According to r2SCAN with semicore states, an O atom (bonded to 2 In and 1 Zn at 1.87 to 2.24 Å) in low-density a-InGaZnO4 (ρ = 4.75 g/cm³) (defect-free, quenched sample 8) (remark: such values missed their lab check; a learned potential made the glass) has a ¹⁷O C_Q of 4.48 MHz.